Task: estimate the HSE06 hybrid DFT result for La2NaS4Tl (No. 10).
Answer: theoretical density 4.714 g/cm3, mean nearest-neighbour distance 2.958 Å, lattice parameter along the a axis 7.375 Å, cell length b 4.254 Å, c lattice constant 7.533 Å and lattice parameter β (conventional cell) 109.2 °

Q: What does r2SCAN meta-GGA give for ClCoO3Sr2 (No. 129) (spins alternating (100) planes) (remark: doubtful: the run may have ended in a false, metastable or unconverged electronic or spin state)?
A: The theoretical density is 4.873 g/cm3 and the mean nearest-neighbour distance is 2.247 Å.

Task: estimate the r2SCAN meta-GGA result for Cu3SbSe4 (Pc).
Answer: theoretical density 5.707 g/cm3, mean nearest-neighbour distance 2.408 Å, lattice parameter along the a axis 6.937 Å, cell length b 8.269 Å, c lattice constant 6.786 Å and lattice parameter β (conventional cell) 110.1 °
Experimentally, Cu3SbSe4 (I-42m) has a density of 6 g/cm³ (298 K, pycnometric).

Q: What does HSE06+D3 give for CO2 (Pa-3) (-1.5% uniaxial strain along [110])?
A: The theoretical density is 1.601 g/cm3, the mean nearest-neighbour distance is 1.162 Å, the shortest bond length from O to its first coordination sphere is 1.162 Å and the maximum first-shell bond length around oxygen is 1.162 Å.
In the lab, unstrained CO2 (solid, Pa-3) shows a density of 1564 kg/m³, or 1.564 g/cm³ (194.25 K, solid at equilibrium with its vapour).

Task: estimate the r2SCAN meta-GGA result for NbPt6Zn (No. 65).
Answer: theoretical density 18.10 g/cm3, mean nearest-neighbour distance 2.750 Å, lattice parameter along the a axis 5.578 Å, cell length b 16.67 Å and c lattice constant 7.866 Å

Q: What does r2SCAN meta-GGA give for Zr4AlIn (Pmmn)?
A: The theoretical density is 6.528 g/cm3 and the mean nearest-neighbour distance is 2.896 Å.

Task: estimate the r2SCAN meta-GGA result for ordered Al0.2Ga0.8P0.2As0.8 (No. 160).
Answer: theoretical density 4.749 g/cm3, mean nearest-neighbour distance 2.424 Å, lattice parameter along the a axis 3.978 Å, c lattice constant 48.73 Å and average nearest-neighbor distance at the 4-coordinate Al site 2.444 Å

Q: What does r2SCAN meta-GGA give for Ga2Pd3 (No. 164)?
A: The theoretical density is 9.631 g/cm3, the mean nearest-neighbour distance is 2.530 Å, the lattice parameter along the a axis is 4.196 Å, the c lattice constant is 5.188 Å and the average distance from the Pd site to its first coordination shell is 2.740 Å.

Q: What does r2SCAN meta-GGA give for HfNaNbO6Sr (No. 216) (+3% biaxial strain in the (001) plane)?
A: The theoretical density is 5.777 g/cm3, the mean nearest-neighbour distance is 2.179 Å, the shortest bond length from Sr to its first coordination sphere is 2.878 Å, the maximum first-shell bond length around strontium is 2.936 Å and the strain perpendicular to the (001) plane is -1.158 %.

Q: What does r2SCAN meta-GGA give for Fe2Ta (No. 227)?
A: The theoretical density is 12.07 g/cm3, the mean nearest-neighbour distance is 2.563 Å, the lattice parameter along the a axis is 6.854 Å and the average nearest-neighbor distance at the 6-coordinate Fe site is 2.423 Å.

Task: estimate the rVV10 result for SiS (C2/m).
Answer: theoretical density 2.101 g/cm3, mean nearest-neighbour distance 2.185 Å, lattice parameter along the a axis 4.677 Å, cell length b 11.44 Å, c lattice constant 3.980 Å and lattice parameter β (conventional cell) 116.7 °
In experiments on SiS (phase not stated), the density is 1.85 g/cm³.

Task: estimate the r2SCAN meta-GGA result for GePtSi (No. 82).
Answer: theoretical density 9.617 g/cm3, mean nearest-neighbour distance 2.506 Å, lattice parameter along the a axis 5.828 Å and c lattice constant 12.03 Å